Computed values

Within r²SCAN+rVV10, the ligand transfer F* + SiBr4 → Br* + SiFBr3, which hands Br to a top Zr atom (originally bonded to 5 F and 3 O) on fluorinated (-111) facet of m-ZrO2 carrying 18.0 F per square nanometre (1.33 nm² cell) (remark: the product has a lower form; the starting site has a lower form; the surface is metastable, as it has a lower form) is found to have a length of the new Br-Zr bond in the product of 2.76 Å.